6R-TaS2 by OFR2 -> electronic density of states near the Fermi level (within about 0.2 eV) 0.594 states/eV per atom